Computed values

Crystal & Symmetry & Case & Theory & Theoretical Eg (Li-filled) [eV] \\
\hline
BeO6V2 & P-1 & element: Li & r2SCAN+U & 1.22 \\
NiO8P2Ti & P21/m & element: Li & r2SCAN+U & 0.00 \\